r2SCAN predicts that VTiAs (space group Pnma) has a permittivity at 633 nm (ε1) of 0.18 and a permittivity at 633 nm (ε2) of 22.

r2SCAN predicts that GaAu5Sc6 (space group Cmmm) has a states at the Fermi level per eV per atom of its element (Sc 3d) of 0.74, a states at the Fermi level per eV per atom of its element (Au 5d) of 0.088, a states at the Fermi level per eV per atom of its element (Ga 4s) of 0.026 and a states at the Fermi level per eV per atom of its element (Ga 4p) of 0.33.

r2SCAN predicts that In6PdRhBa2 (space group Immm) has a mean Bader charge (Ba) of 1.13 e, a mean Bader charge (Rh) of -0.99 e, a mean Bader charge (Pd) of -0.95 e and a mean Bader charge (In) of -0.05 e.

r²SCAN shifted to the HSE06 gap predicts that ZnCu2SiTeSe3 (space group Cm) has a refractive index at long wavelengths of 2.85, an electronic permittivity of 8.14, a refractive index at 589 nm of 3.23, a birefringence at long wavelengths of 0.123, a birefringence at 589 nm of 0.236 and an onset of direct absorption at 1 per μm of 1.48 eV.

r2SCAN gives Nb3Li2NaN6 (space group C2/m) a nearest neighbours (Nb–N) of 2.03 Å, a nearest neighbours (Li–N) of 2.31 Å and a nearest neighbours (Na–N) of 2.38 Å.

r2SCAN gives Y2Pd2Ge (space group C2/c) a states at the Fermi level per eV per atom of its element (Y 4d) of 0.44, a states at the Fermi level per eV per atom of its element (Pd 4d) of 0.091, a states at the Fermi level per eV per atom of its element (Ge 4s) of 0.014 and a states at the Fermi level per eV per atom of its element (Ge 4p) of 0.23.

r2SCAN predicts that Cu6TlS4 (space group I4/mmm) has a states at the Fermi level of 0.40 per eV per atom.

r2SCAN predicts that GaCuPd6 (space group P4/mmm) has a nearest neighbours (Pd–Pd) of 2.72 Å, a nearest neighbours (Pd–Cu) of 2.73 Å and a nearest neighbours (Pd–Ga) of 2.73 Å.

r2SCAN gives GaRaSiH (space group P3m1) a mean Bader charge (Ra) of 1.34 e, a mean Bader charge (Ga) of 0.21 e, a mean Bader charge (Si) of -0.95 e and a mean Bader charge (H) of -0.59 e.

r2SCAN gives ScCsO2 (space group I-42d) a volume of 20.7 Å³ per atom.

r2SCAN predicts that Ca6RhGa2 (space group P-62m) has a nearest neighbours (Ca–Rh) of 2.90 Å and a nearest neighbours (Ca–Ga) of 3.25 Å.

r2SCAN predicts that Cr3Ga (space group Pm-3n) (remark: With all its spins parallel, the crystal lies 204 meV per spin above this order in r2SCAN, which is far less than in the model. So its spins don't follow the model, and none of these values can be relied on) has a Neel temperature of 968 K, a mean field temperature of 2120 K, a Curie Weiss temperature of -3470 K, a magnon bandwidth of 523 meV and a fastest magnon speed of 130 km/s.

r2SCAN gives TiInS2 (space group C2/m) an absorption of a small sphere in water (400 to 700 nm) of 21 μm²/μm³ and an absorption of a small sphere in water (700 to 1350 nm) of 6.9 μm²/μm³.

r²SCAN+rVV10 predicts that Mg2UBa2As4 (space group C2/m) has a band centre from the Fermi level (filled shells, As 4s) of -10.35 eV, an electrons per atom (filled shells, As 4p) of 4.5 and a band centre from the Fermi level (filled shells, As 4p) of -2.31 eV.

r²SCAN+rVV10 gives C10H10N2O8S2Zn (space group P-1) a mean Bader basin volume (N) of 12.8 Å³, a mean Bader basin volume (H) of 4.6 Å³, a mean Bader basin volume (Zn) of 10.7 Å³, a mean Bader basin volume (C) of 10.2 Å³, a mean Bader basin volume (O) of 16.4 Å³ and a mean Bader basin volume (S) of 3.6 Å³.

r²SCAN+U gives Nb2CuSr3O9 (space group C2/m) a largest spin moment within a sphere of 0.74 μB.

r2SCAN predicts that YB4 (space group P4/mbm) has a reflectance (450 nm) of 34 %, a reflectance (550 nm) of 32 %, a reflectance (633 nm) of 38 % and a reflectance (650 nm) of 40 %.

r2SCAN gives La5Si3O (space group P63/mcm) a wavelength (dip in reflectance) of 710 nm and a reflectance (dip in reflectance) of 38 %.

r²SCAN shifted to the HSE06 gap gives ZnCdO2 (space group Pc) a refractive index at long wavelengths of 2.20, an electronic permittivity of 4.84, a refractive index at 589 nm of 2.35, a birefringence at long wavelengths of 0.017, a birefringence at 589 nm of 0.223 and an onset of direct absorption at 1 per μm of 1.51 eV.

r²SCAN+U gives NpBe2TlCl8 (space group R-3) an other spins edge below the valence band top of 0.91 eV and an other spins edge above the conduction band bottom of 0.82 eV.

r2SCAN gives MgNiAl4 (space group Pmma) a nearest neighbours (Ni–Al) of 2.32 Å and a nearest neighbours (Mg–Ni) of 2.58 Å.

r²SCAN+rVV10 predicts that AlY2Te (space group Cmcm) has a unscreened plasma energy of free electrons of 2.74 eV, a least unscreened plasma energy over polarisations of 2.20 eV, a lowest plasmon of 14.64 eV, a sunlight absorbed by an opaque piece of 56 %, a daylight through a 10 nm film of 44 % and a width of hyperbolic range of 0.00 eV.

r²SCAN+rVV10 gives NpYCl6 (space group C2) an other spins edge below the valence band top of 2.67 eV and an other spins edge above the conduction band bottom of 0.66 eV.

r²SCAN+rVV10 shifted to the HSE06 gap predicts that C27H33N3O5 (space group P1) has a refractive index at long wavelengths of 1.72, an electronic permittivity of 2.96, a refractive index at 589 nm of 1.76, a birefringence at long wavelengths of 0.248, a birefringence at 589 nm of 0.302 and a Abbe number of 22.